* BiO₈SbY₂ in Cmmm, #65: r²SCAN E_form -2.34 eV per atom
* SrNi2Ge in P63/mmc: r²SCAN E_form -0.41 eV per atom
* CoPrSb₃ in Pbcm, #57: r²SCAN E_form -0.59 eV per atom
* Ca₃Sn₄Zn₄ in Immm, #71: r²SCAN E_form -0.46 eV per atom
* C₁₄H₁₄Cl₂Zr in C2/c, #15: r²SCAN+rVV10 E_form -0.21 eV per atom
* Ca3AlSb3 in Cmce: r²SCAN+rVV10 E_form -0.99 eV per atom
* S₄Sc₂Y in Cmcm, #63: r²SCAN E_form -2.27 eV per atom
* AuRhSn₄ in P4/mmm, #123: r²SCAN E_form -0.23 eV per atom